{"formula": "A15 Nb3Pt", "sg": "Pm-3n", "case": "point defect H(i) (q = 0), 32-atom cell", "xc": "PBEsol", "mean density of states in a window of roughly ±0.4 eV centred on EF [states/eV per atom]": 0.992}
{"formula": "Pd6Au3In2Bi", "sg": "Fmmm", "case": "Mg substituting for Au (next to 4 Bi and 8 Pd), 1 in 6", "xc": "PBE", "remark": "doubtful: it includes the strain energy of another functional's geometry", "substitution energy [eV]": -1.07}